Compound; System; Functional; Remark; out-of-plane electric field Ez inside the film (negative if antiparallel to P) [MV/cm]
shorted FeCAP made of (111)-oriented Pca21 Hf0.5Zr0.5O2 and Ru(0001) electrodes; 6 cation planes thick, ordered alloy, hcp Ru strained to fit the film, abrupt single-domain model, polarization counted from cubic fluorite, with Hf in place of all the outermost cations at its top interface, polarized toward the top interface; TASK on r2SCAN+rVV10 geometries; not checked against measurements; 0.8
shorted FeCAP made of (111)-oriented Pca21 ZrO2 and Ru(0001) electrodes; 6 cation planes thick, hcp Ru strained to fit the film, abrupt single-domain model, polarization counted from cubic fluorite, with 1/2 O added and 1/2 H added for each outermost cation at its top interface, polarized away from the top interface; LDA on r2SCAN+rVV10 geometries; not checked against measurements; -0.3
a shorted capacitor of polar (Pca21) HfO2 (001) between Mo(110) electrodes; 8 cation planes thick, bcc Mo strained to fit the film, abrupt single-domain model, polarization counted from cubic fluorite, with 1 O removed for each outermost cation at its top interface, polarized away from the top interface; LDA on r2SCAN+rVV10 geometries; not checked against measurements; 4.0
ferroelectric o-phase (Pca21) HfO2 (001) layer between two grounded N-terminated WN (0001) contacts; 8 cation layers thick, NiAs-type WN strained to match the film, abrupt interfaces, single domain, polarization referenced to cubic fluorite; TASK on r2SCAN+rVV10 geometries; "not checked against measurements; the electrode is strained by up to 6.7%; an electrode reconstructed"; 20.0
a shorted capacitor of polar (Pca21) Hf0.5Zr0.5O2 (001) on Ti-ended TiN(111) and under Au(111); 8 cation planes thick, ordered alloy, rock-salt TiN and fcc Au strained to fit the film, abrupt single-domain model, polarization counted from cubic fluorite, polarized toward the top interface; RPBE on r2SCAN+rVV10 geometries; "not checked against measurements; an electrode reconstructed"; 11.9
ferroelectric o-phase (Pca21) Hf0.5Zr0.5O2 (001) layer between two grounded O-terminated RuO2 (100) contacts; 10 cation planes thick, ordered alloy, rutile RuO2 strained to fit the film, abrupt single-domain model, polarization counted from cubic fluorite; RPBE on r2SCAN+rVV10 geometries; "not checked against measurements; sensitive to spin"; -6.5
parallel-plate capacitor of wurtzite-type Al0.67Sc0.33N(0001) with both Pt(111) plates grounded; 8-cation-plane film, zigzag-chain ordered alloy, fcc Pt electrodes strained in-plane to match the film, sharp interfaces, single domain, terminal cation layer at the top interface fully substituted by Hf, P directed away from the top interface; RPBE on r2SCAN+rVV10 geometries; not checked against measurements; -3.0
shorted FeCAP made of (001)-oriented Pca21 Hf0.5Zr0.5O2 and Mo(110) electrodes; 8 cation layers thick, ordered alloy, bcc Mo strained to match the film, abrupt interfaces, single domain, polarization relative to cubic fluorite, 1/6 extra O per outermost cation at the top interface, P pointing away from that interface; LDA on r2SCAN+rVV10 geometries; not checked against measurements; 1.1
metal–ferroelectric–metal stack (Pca2_1 Hf0.5Zr0.5O2 (001) film, ZrN (001) electrodes, short-circuited); cation-ordered monodomain film of 8 cation layers, rocksalt ZrN electrodes strained to the film lattice, sharp interfaces, P relative to cubic fluorite; RPBE on r2SCAN+rVV10 geometries; not checked against measurements; -0.2
parallel-plate capacitor of wurtzite-type Al0.67Sc0.33N(0001) with both Mo(110) plates grounded; 8 cation planes thick, ordered alloy with zigzag chains of the rarer cation, bcc Mo strained to fit the film, single domain, with 1/3 F added for each outermost cation at its top interface, polarized away from the top interface; PBEsol on r2SCAN+rVV10 geometries; "not checked against measurements; an interface reacted"; 1.6
polar o-phase (Pca21) HfO2(001) capacitor with NiO2-terminated LaNiO3(001) top and bottom electrodes shorted together; film of 8 cation planes, cubic perovskite LaNiO3 strained to match the film, sharp interfaces with a single domain, polarization referenced to cubic fluorite; LDA on r2SCAN+rVV10 geometries; "not checked against measurements; the electrode is strained by up to 6.6%; an electrode reconstructed; sensitive to spin; a band edge is near the Fermi level in r2SCAN+rVV10, so carriers may spill into the film"; 0.0
wurtzite Al0.67Sc0.33N (0001) film on a W(110) bottom contact and under an Al(111) top contact, electrodes shorted; 8 cation planes thick, ordered alloy with zigzag chains of the rarer cation, bcc W and fcc Al strained to fit the film, abrupt single-domain model, polarized away from the top interface; PBEsol on r2SCAN+rVV10 geometries; "not checked against measurements; an electrode reconstructed"; 2.6
a shorted capacitor of wurtzite Al0.67Sc0.33N (0001) between Ti-ended TiN(111) electrodes; 8 cation planes thick, ordered alloy with zigzag chains of the rarer cation, rock-salt TiN strained to fit the film, abrupt single-domain model, with 1/3 H added for each outermost cation at its top interface, polarized away from the top interface; LDA on r2SCAN+rVV10 geometries; "not checked against measurements; the electrode is strained by up to 5.6%"; 5.2
wurtzite-type Al0.86B0.14N(0001) capacitor with Si-terminated NiSi2(111) electrodes at zero bias; 8-cation-plane film, zigzag-chain ordered alloy, fluorite NiSi2 electrodes strained in-plane to match the film, sharp interfaces, single domain; LDA on r2SCAN+rVV10 geometries; "not checked against measurements; the electrode is strained by up to 5.8%; an electrode reconstructed"; 3.5
shorted FeCAP made of (001)-oriented Pca21 Hf0.5Zr0.5O2 and W(110) electrodes; 8 cation planes thick, ordered alloy, bcc W strained to the oxide's in-plane lattice, abrupt single-domain model, P relative to fluorite (cubic), top W electrode with its interface plane replaced by Ta, P away from the top interface; r2SCAN+rVV10; not checked against measurements; 3.8
a shorted capacitor of polar (Pca21) ZrO2 (001) between Mo(110) electrodes; 8 cation planes thick, bcc Mo strained to fit the film, abrupt single-domain model, polarization counted from cubic fluorite, with 1/2 O removed and 1/2 F added for each outermost cation at its top interface, polarized toward the top interface; r2SCAN+rVV10; not checked against measurements; 0.9